Computed values

Formula & Space group & System & Functional & Remark & Result \\
\hline
Al at the Σ19 (116)[1$\bar{1}$0] STGB in bcc Mo & - & 1 solute atom per 0.61 nm² & RPBE & only its sign in r2SCAN was checked against measurements & Rice-Wang change in work of separation per solute atom, solute left in its as-cleaved position (negative if embrittling) -0.46 eV \\
amorphous oxide of In and Zn in the atomic ratio 1:3 & - & O atom (bonded to 2 In and 2 Zn at 1.97 to 2.17 Å), quenched sample no. 1, free of defects & LAK on r2SCAN geometries & such values missed their lab check; a learned potential made the glass & ¹⁷O quadrupolar coupling constant C_Q -1.25 MHz \\
alpha-quartz SiO$_{2}$ & - & Pb-for-Si substitution (Pb$_\text{Si}$), charge +1, spin 1/2, about C1 symmetry, nucleus: O with 1 Si at 1.70 Å and 1 Pb at 2.21 Å, with the most spin & r2SCAN on HSE06 geometries & HSE06, which gave the structure, may spread the hole too far; in a test radical the isotropic part was over 25% off the all-electron value & ¹⁷O A$_{iso}$ -75.4 MHz; ¹⁷O anisotropic HFCC A$_{aniso}$ (A∥ = A$_{iso}$ + 2A_aniso) -101 MHz \\
tetragonal (P42/nmc) ZrO2 with Gd on 6.25% of the cation sites and compensating vacancies on 1.56% of the O sites & - & clamped to the polar phase's (001) plane at +2% biaxial strain, in its own lowest orientation, one quasi-random Zr30Gd2O63 cell & r2SCAN+rVV10 & the tetragonal cell is distorted, and is tetragonal only on average & mean atomic charge of Gd from Bader analysis 2.23 e; mean atomic charge of Zr from Bader analysis 2.68 e; mean atomic charge of O from Bader analysis -1.35 e \\
bare Ru(0001) & - & B atom (in B2H5; bonded to 3 H and B, and to 2 Ru of the surface) of reacted B2H6 (split into B2H5 (on Ru) and H (on Ru)), coverage 0.99 per nm² & r2SCAN+rVV10 & other products may be lower & shortest B–H bond length 1.20 angstrom; longest B–H bond length 1.43 angstrom; boron–boron bond length 1.86 angstrom; shortest adsorbate–surface B–Ru distance 2.15 angstrom; length of the longest bond from boron to surface ruthenium 2.34 angstrom; perpendicular height above the outermost heavy atom of the adsorbate-free substrate 1.9 angstrom \\
LiTaO$_{3}$ & R3c & LiNbO$_{3}$-type, uniaxial tension along [10$\bar{1}$0], other stress components relaxed & RPBE & - & σ$_{true}$ (tension, ε = 1%) 1.69 GPa; σ$_{true}$ (tension, ε = 2.5%) 3.93 GPa; σ$_{true}$ (tension, ε = 3.8%) 5.44 GPa; σ$_{true}$ (tension, ε = 4.4%) 6.06 GPa; σ$_{true}$ (tension, ε = 5%) 6.56 GPa; σ$_{true}$ (tension, ε = 6.2%) 6.98 GPa \\
α-Al$_{2}$O$_{3}$ & - & C-for-Al substitution complexed with a Ge-for-Al substitution (C$_\text{Al}$–Ge$_\text{Al}$), charge +2, atom: O with 1 C at 1.30 Å and 1 Al at 2.02 Å, 1.3 Å from the defect & r²SCAN & - & QTAIM atomic charge of O in the ground state -1.39 e; shift in the QTAIM atomic charge of O from its value in the defect-free crystal 0.29 e \\
(001)-oriented polar orthorhombic Hf$_{0.5}$Zr$_{0.5}$O$_{2}$ (space group Pca2_1) between short-circuited (110)-oriented nickel electrodes & - & single-domain ordered-alloy film of 8 cation layers, abrupt interfaces, fcc-Ni coherently strained to the film, cubic fluorite as the polarization reference & r2SCAN+rVV10 & this method missed its lab check; includes any change in the interface's bonding & ΔΦ$_{B}$ for electrons (P away from electrode − P toward electrode) -0.58 eV; change in electron barrier height on polarisation reversal (away from the electrode minus towards it, rescaled to a thick film) -0.49 eV; λ$_{eff}$ of the electrode/film interface -0.040 angstrom \\
hydroxylated ($\bar{1}$11) surface of monoclinic HfO$_{2}$ with 2.3 terminal and 2.3 bridging OH groups per nm² & - & F atom (bonded to N; one of 3 alike) of intact adsorbed NF3, adsorption density 0.76 nm⁻² & r2SCAN on r2SCAN+rVV10 geometries & at best metastable, as a reacted form is lower & Q$_{Bader}$ of F (ground state) -0.28 e; spread of initial-state F 1s binding-energy shifts over like sites (maximum minus minimum) 0.09 eV \\
wurtzite-type AlN containing 4.17 at.% substitutional phosphorus on an anion basis & - & single-domain configuration, supercell of Al$_{48}$P$_{2}$N$_{46}$, σ$_{ij}$ = 0 for all components & r²SCAN & not checked against measurements & elastic stiffness C$_{11}$ 386 GPa; elastic stiffness C$_{12}$ 134 GPa; elastic stiffness C$_{13}$ 100 GPa; elastic stiffness C$_{33}$ 371 GPa; elastic stiffness C$_{44}$ 116 GPa \\
H$_{3}$O⁺-assisted Si–O bond scission by HF in the tin silicate cluster Si(OH)$_{3}$-OSn(OH)$_{3}$ in water & - & 1 M pre-complexed etchant, +3 explicit H2O, associative route & r2SCAN-D4/SMD//B3LYP-D4 & this method missed its lab check; includes the metal's uptake of water; the metal may hold too few waters; forms with a further bridge, which can be much lower, were left out & ΔG of the product complex vs. separated reactants (25 °C) -64.0 kJ mol⁻¹ \\
reaction of MoO$_{2}$Cl$_{2}$ with HCOOH to form MoO$_{2}$(HCOO)Cl and HCl in the gas phase & - & - & transition-state theory with Eckart tunneling on CCSD(T)//ωB97X-D3(BJ) & the same calculation in ωB97M-V missed its lab check on rates; its basis overbinds saddles with such heavy atoms, so the barrier is probably too low & log10 of the high-pressure-limit rate constant (cm³ molecule⁻¹ s⁻¹) at 100 °C -18.6; log10 of the high-pressure-limit rate constant (cm³ molecule⁻¹ s⁻¹) at 200 °C -17.7; log10 of the high-pressure-limit rate constant (cm³ molecule⁻¹ s⁻¹) at 300 °C -17.2; log10 of the high-pressure-limit rate constant (cm³ molecule⁻¹ s⁻¹) at 400 °C -16.7 \\
Au single atom + V_S(top) in free-standing 1T-SnS$_{2}$ monolayer & - & adatom site after deposition from below & r2SCAN+rVV10 & - & total spin moment M$_{tot}$ 1 Bohr magnetons \\
a Si dangling bond (backed by two N and one O) near the interface of Si2N2O on Si(001) & - & 3.5 Å into the amorphous Si2N2O from interface 1, total charge 0, reaction: Si• + HF → Si-F + H & RPBE & one path at one site in one model; the released atom ends up bonded, not free; an end point may not be fully relaxed; not checked against measurements & forward energy barrier 0.88 eV; back-reaction barrier, E$_{b}$,rev 1.43 eV; reaction energy -0.55 eV \\
ordered Hf$_{0.5}$Zr$_{0.5}$O$_{2}$ & Pc & B$_\text{i}$ migration, an ordered alloy, path: the lowest for long-range travel along one line, charge -1 & r²SCAN & not checked against measurements & migration energy 1.50 eV \\
H$_{2}$O on a GaN(10$\bar{1}$0) slab terminated by one OH per top Ga atom and one H per top N atom & - & undissociated, 1.01 molecules/nm² & r2SCAN+rVV10 & - & E$_{def}$(surface) 0.14 eV; adsorbate preparation energy 0.03 eV; adsorbate-surface interaction energy relative to the deformed fragments -0.85 eV; nonlocal correlation contribution to the adsorption energy (dispersion) -0.11 eV; change in vibrational zero-point energy (ZPE) due to adsorption 0.09 eV; highest harmonic ν̃ of the adsorbate 3856 1/cm \\
the reaction SiHN(CH3)2* → SiN(CH3)2* + H* on Si-terminated C54-TiSi2(111) & - & - & optB88-vdW//rev-vdW-DF2 & not checked against measurements & reaction energy with each species adsorbed separately 0.19 eV \\
fifth transition state in the aqueous cleavage of the Ge-O bond of Ge(OH)F2-OGe(OH)3 (a cluster model of GeO2) by H3PO4 & - & 3 further explicit waters, etchant at 1 mol/L, associative path; at this point: Ge-O breaks & ωB97M-V/SMD//B3LYP-D4 & - & WBI of the Ge–O bond to the leaving group 0.07; partial charge on the central Ge from IAO population analysis 1.81 e; leaving-oxygen IAO charge -0.84 e \\
initially bare Cu(111), after adsorbing 13.7 H per nm² & - & 0.66 nm² cell & r2SCAN+rVV10 & from a provisional projection & average ICOHP(H–Cu) (added H at fcc site, bound to 3 Cu) -1.31 eV; avg. H-Cu ICOBI bond order (fcc hollow, added H bonded to 3 Cu) 0.16 \\
bare Ge(100), with buckled dimers (p(2×2)) & - & SiH4 adsorbed, 1.28 nm² cell & rev-vdW-DF2//r2SCAN+rVV10 & this method missed its lab check on desorption & molecular adsorption energy (negative if bound) -0.28 eV \\
GaF$_{3}$(01$\bar{1}$2) with a single GaF$_{3}$ unit added & - & 2.01 nm² surface cell & r2SCAN+rVV10 & - & valence band maximum of the slab relative to vacuum -10.18 eV; slab E$_{C}$ relative to the vacuum level -5.71 eV \\
V_O filled by one H in low-density amorphous InGaZnO$_{4}$ (mass density 5.24 g/cm³) & - & Ga-bound H in charge state 0, bond length 1.57 Å, min. H···O separation 2.75 Å & r²SCAN & a learned potential made the glass & Bader charge of H -0.42 e \\
unsupported 8-cation-layer ZrO$_{2}$ ($\bar{1}$01) slab cleaved from the monoclinic P21/c phase & - & NH substituted for O on both faces, 3 per face per 35 Å² cell & r2SCAN+rVV10 & not checked against measurements & mean effective coordination number CN_eff for cation plane 1 from the top surface and its counterpart from the bottom surface 5.8; mean effective coordination number CN_eff for cation plane 2 from the top surface and its counterpart from the bottom surface 6.7; mean effective coordination number CN_eff for cation plane 3 from the top surface and its counterpart from the bottom surface 6.75; mean effective coordination number CN_eff for cation plane 4 from the top surface and its counterpart from the bottom surface 6.7 \\
non-crystalline Sc$_{2}$O$_{3}$ & - & reaction Sc-O + H2O → Sc-OH + H-O of one molecule with one Sc-O bond, at one 2.11 Å bond picked for a low transition state and for a low product, with the attacked Sc bonded to 6 O, and the leaving O to 4 Sc at angles of 101°, 104° and 113° to the bond & r2SCAN+rVV10 & a learned potential made the glass; other bonds change too; the attacked bond doesn't fully break & reaction-energy zero-point correction ΔZPE (free gas and pristine glass as reference) 0.08 eV \\
amorphous In-Ga-Zn-O (In:Ga:Zn = 1:3:2) & - & O atom (bonded to 2 Ga and 1 Zn; 3.44 Å from the defect) at interstitial H (charge +1; as a hydroxyl; nearest metals Zn at 2.5 Å, In at 2.7 Å, Zn at 2.8 Å, Ga at 3.0 Å and Zn at 3.0 Å) & HSE06 on r2SCAN geometries & such values missed their lab check; a learned potential made the glass & ¹⁷O quadrupolar coupling constant C_Q 4.39 MHz \\
amorphous SiBCN with 8% H (modelled as Si28B24N54C8H10) & - & reaction Si-C + H2O → Si-OH + H-C of one molecule with one Si-C bond, at one 1.81 Å bond picked as typical, with the attacked Si bonded to 2 N and 2 C, and the leaving C to 2 B and 2 Si at angles of 81°, 104° and 132° to the bond, with the molecule beside it, before it reacts & r2SCAN+rVV10 & the glass is a bond-switching model & Si–C distance for the scissile bond (attacked to departing atom) 1.81 angstrom; Si(attacked)–O(molecule) distance 3.91 angstrom; d(O_molecule–H_transferred) 0.98 angstrom; C(leaving)–H(transferred) distance 3.38 angstrom \\
zinc-blende InP & F-43m & vacancy of P, charge +3, atom: P with 4 In at 2.49 to 2.61 Å, 4.2 Å from the defect & r²SCAN & - & QTAIM atomic charge of P in the ground state -0.80 e; shift in the QTAIM atomic charge of P from its value in the defect-free crystal 0.02 e \\
amorphous In$_{2}$O$_{3}$ (a-In$_{2}$O$_{3}$) & - & O atom (neighbours In at 2.10 Å (which has 5 O), In at 2.10 Å (5 O), In at 2.10 Å (5 O); 3.16 Å from the defect) at an O vacancy (charge +2; the missing O was bonded to 3 In; nearest metals In at 2.1 Å, In at 2.1 Å, In at 2.3 Å, In at 3.5 Å and In at 3.6 Å) & r²SCAN & not checked against measurements; a learned potential made the glass; includes a lasting rearrangement of the glass; without the cell's charged background, about 0.2 eV higher per unit of positive charge; with the core hole its sign may differ & O 1s binding energy shift in the initial-state approximation, relative to the O mean in the pristine film 0.35 eV; initial-state O 1s core-level binding energy shift relative to the same atom in the defect-free structure 0.51 eV \\
gas-phase reaction Ge(NEt2)4 → Ge(NHEt)(NEt2)3 + C2H4 & - & - & ωB97M(2)//PBE0-D3(BJ) & not checked against measurements & one-step enthalpy of the transition state relative to the reactants at 298 K 270.0 kJ mol⁻¹ \\
Si(100)-(2×1), with one OH and one H on each dimer, and every OH on the same side of the row & - & reaction O-[C3H9Si]* + Ru(EtCp)2 → O-Ru(EtCp)* + [C3H9Si]EtCp (Ru(EtCp)2 = bis(ethylcyclopentadienyl)ruthenium) at a full inhibitor layer of (dimethylamino)trimethylsilane (bound by SiMe3(NMe2) + H* → SiC3H9* + C2H7N; 3.4 per nm²), 1.18 nm² cell, gas at 10 Pa & transition-state theory on HSE06-D3(BJ)//r2SCAN+rVV10 & not checked against measurements; from a constrained structure, not a true saddle; with estimated vibrations & log10 of the probability of reaction per gas-surface collision at 250 °C -68.3 \\
interstitial O near the interface of amorphous HfO2 on amorphous SiO2 & - & 0.3 Å into the amorphous HfO2 from interface 2, bonded to 2 O at charge +2, bonded to 1 Hf + 1 Si at charge -2, Fermi level at the VBM of amorphous HfO2, against O2 molecules & HSE & one site in one model; not converged with the cell's size; not checked against measurements & defect formation energy in charge state +2 0.11 eV \\
P substituting for Co at the coincidence interface of Si-terminated CoSi2(111) with N-terminated WC-type TaN(0001) & - & area per solute 0.86 nm², supercell with 7:12 surface cells, rotation angle 10.9°, in-plane strains in TaN of -2.2% and -2.2% & GGA-PBEsol & the same calculation in r2SCAN missed its lab check; an idealized interface, with no sites tried inside the TaN; a lower structure may exist; the clean interface may be only metastable; the conductor would break within itself first; the fracture surfaces are metastable & Rice-Wang strengthening energy per solute atom (positive = strengthening, negative = embrittling), solute remaining on the CoSi$_{2}$ surface -0.95 eV \\